Computed values

compound, case, theory, remark, result
otherwise H-covered Si(001)-2×1, "reaction CH3* + H* → CH4(g) (recombinative desorption) at neighbouring atoms of two dimers in one row (Ge-CH3 and Ge-H), 2.36 nm² cell", r²SCAN+rVV10, "this method missed its lab check on barriers; a state with two lone dangling bonds may have a lower, spin-polarized form", "Ea (relative to the path's starting point) 2.52 eV; Ea,rev (from adsorbed products) 1.31 eV"
"Si(100)-(2×1), with one OH and one H on each dimer, and every OH on the same side of the row", "reaction O-H* + BCl3 → O-BCl2* + HCl (first ligand exchange), 1.18 nm² cell", HSE06-D3(BJ)//r²SCAN+rVV10 with a CCSD(T) cluster correction, r2SCAN+rVV10 missed its lab check on barriers, "E_act (adsorbed reactants → TS) 1.15 eV; energy of the transition state with respect to the infinitely separated reactants 0.05 eV; activation barrier for the reverse reaction, starting from the adsorbed products 1.05 eV; overall barrier Eb (biggest climb from any state to a downstream state, up to and including desorption) 1.15 eV"
otherwise clean Si(001)-2×1 with one P atom at the nearest like top-layer site not bonded to the site, "reaction SiH2* → SiH* + H* (decomposition of an adsorbed fragment; the group's H moves to a surface Si atom that is two bonds from its site) bridging the two atoms of one dimer (Si and Si), 2.36 nm² simulation cell", HSE06-D3(BJ)//r²SCAN+rVV10, r2SCAN+rVV10 missed its lab check on barriers, "forward reaction barrier, Ea,fwd 0.88 eV; activation energy for the back reaction 0.94 eV"
"SiO₂ (amorphous, F coverage 4.1 nm⁻²)", "etch step (*O)2SiF2 + HF(g) → (*O)SiF3 + *OH (HF breaking the Si-O back bond), Si site, starting coordination 2 F (1.56, 1.58 Å) + 2 O (1.60, 1.61 Å), rupture of the 1.61 Å bond, lateral cell area 1.45 nm²", HSE06-D3(BJ)//r²SCAN+rVV10, "r2SCAN+rVV10 missed its lab check on barriers; one patch of a glass that a learned potential made; one site of one small amorphous model; the surface is metastable, as it has a lower form", E_act (adsorbed reactants → TS) 1.05 eV; ETS (relative to separated reactants) 0.84 eV; energy barrier for the reverse reaction 1.15 eV; overall Ea (max. rise from any state to a later state) 1.05 eV
clean Cu(100), "etch step HF(g) → F (on 2 Cu) + H (on 2 Cu) (HF breaking its H-F bond), in-plane supercell area: 1.01 nm2", r²SCAN+rVV10, not checked against measurements, "E(TS) − E(adsorbed state) 0.46 eV; ETS relative to the separated reactants 0.21 eV; energy barrier for the back reaction 0.96 eV; effective barrier, defined as the largest rise from any state to a later state 0.46 eV"
non-crystalline Si₃N₄ with 4.3 surface NH₂ and 4.3 surface NH per square nanometer, "reaction MoOF4 → MoOF3* + F* (opening one of the surface's Si-N bonds), 1.16 nm² periodic slab model", r²SCAN+rVV10, this method missed its lab check on barriers; an electron probably moves on adsorption; its edge-sharing tetrahedra may be unusually reactive; one patch of a glass that a learned potential made; the slab has a lower form, surface reaction barrier starting from the adsorbed state 0.76 eV
Cu2O(100) with 5.6 bridging OH per nm² (a model of copper's native oxide), "reaction O-H* + MoCp2H2 → O-MoH(C5H5)2* + H2 (MoCp2H2 = bis(cyclopentadienyl)dihydridomolybdenum), 1.43 nm² cell", rev-vdW-DF2//r²SCAN+rVV10, r2SCAN+rVV10 missed its lab check on barriers; a higher saddle may lie on the way; an unconfirmed saddle, surface reaction barrier starting from the adsorbed state 2.12 eV; apparent activation energy relative to the separated reactants 1.26 eV
clean Ru(10-10), "reaction SiMe3(NMe2) → SiMe3* + NMe2* (SiMe3(NMe2) = (dimethylamino)trimethylsilane), 0.92 nm² periodic slab model", rev-vdW-DF2//r²SCAN+rVV10, r2SCAN+rVV10 missed its lab check on barriers; its electronic state is in doubt; r2SCAN+rVV10's magnetism here may be an artefact, surface reaction barrier starting from the adsorbed state 1.05 eV; apparent activation energy relative to the separated reactants -0.53 eV
"hydroxylated β-Ga₂O₃(010) surface (5.8 terminal OH nm⁻², 5.8 bridging OH nm⁻²)", "reaction O-GaMe2* + N2O → O-GaMe(OMe)* + N2 (oxidant's insertion; following O-H* + GaMe3 → O-GaMe2* + CH4; the grafted Ga is bonded to one O and one OH of the surface), 1.37 nm² simulation cell", r²SCAN+rVV10, not checked against measurements, "barrier height referenced to the adsorbed state 2.15 eV; TS energy vs. separated reactants 1.74 eV; Ea,rev (from adsorbed products) 4.78 eV; max(Ej − Ei) over all states i and later states j of the reaction path, including the desorbed state 2.15 eV"
clean (100) surface of TiN, "reaction Ru(tmm)(CO)3 → C7H5O3Ru* + H* (by C-H scission, with the H going to the surface's N; Ru(tmm)(CO)3 = tricarbonyl(trimethylenemethane)ruthenium), 1.16 nm² periodic slab model", r²SCAN+rVV10, this method missed its lab check on barriers, surface reaction barrier starting from the adsorbed state 1.92 eV; apparent activation energy relative to the separated reactants 0.39 eV
amorphous HfO₂ with 6.7×10¹⁴ OH/cm², "reaction Si(nPr)(OMe)3 → Si(nPr)(OMe)2* + OMe* (with further changes of bonds; Si(nPr)(OMe)3 = trimethoxy(propyl)silane), 1.19 nm² periodic slab model", HSE06-D3(BJ)//r²SCAN+rVV10, r2SCAN+rVV10 missed its lab check on barriers; a lower path may exist; one patch of a glass that a learned potential made, surface reaction barrier starting from the adsorbed state 0.91 eV; apparent activation energy relative to the separated reactants -0.72 eV
Si(001)-(2×1):H with one C atom at the nearest non-bonded equivalent top-layer site to the reaction site, "reaction H* + H* → H2(g) (recombinative desorption) at the two atoms of one dimer (Si-H and Si-H), 2.36 nm² simulation cell", HSE06-D3(BJ)//r²SCAN+rVV10 with a ωB97M-V cluster correction, r2SCAN+rVV10 missed its lab check on barriers, "forward reaction barrier, Ea,fwd 2.83 eV; Ea,rev (from adsorbed products) 0.61 eV"
"ZrO₂(-111) (monoclinic, clean surface)", "etch step PF3(g) → F (on 1 Zr) + PF2 (on 1 O and 2 Zr) (PF3 breaking its P-F bond), lateral cell size: 1.33 nm²", r²SCAN+rVV10, not checked against measurements; the path starts from an adduct; the saddle covers only a later part of the step, E_act (adsorbed reactants → TS) 0.08 eV; ETS (relative to separated reactants) -1.42 eV; overall Ea (max. rise from any state to a later state) 0.08 eV
clean Ir(111), "reaction Ti(NMe2)3* → Ti(NMe2)2* + NMe2* (further dissociation; following Ti(NMe2)4 → Ti(NMe2)3* + NMe2*; the grafted Ti is bonded to three Ir of the surface), 1.02 nm² simulation cell", RPBE//r²SCAN+rVV10, not checked against measurements, "forward reaction barrier, Ea,fwd 0.81 eV; activation energy for the back reaction 0.24 eV"
vitreous CaMgSi₂O₆, "reaction Si-O + H2O → Si-OH + H-O of one molecule with one Si-O bond, attack on the Si of an SiO5 unit at one 1.7 Å bond chosen for a low saddle point, leaving O shared by 2 Si with a bridging angle of 126°", PBE0-D3(BJ) on r²SCAN+rVV10 geometries, "barely checked against measurements; a learned potential made the glass; other bonds change too; probably about 0.2 eV too low, to judge by coupled cluster on molecules; the search is unsure in glasses with a metal; includes the molecule's move from another atom, where it may react more easily", barrier to reaction from the molecule's energetically most favourable state beside the bond 0.43 eV
vitreous Ta₂O₅, "reaction Ta-O + H2 → Ta-H + H-O of one molecule with one Ta-O bond, bond with the minimum transition-state energy among those sampled", rev-vdW-DF2 on r²SCAN+rVV10 geometries, "barely checked against measurements; a learned potential made the glass; probably about 0.2 eV too low, to judge by coupled cluster on molecules; the search is unsure in glasses with a metal; reducing the cations instead may be far more favourable; the attacked bond doesn't fully break", barrier to reaction from the molecule's energetically most favourable state beside the bond 0.70 eV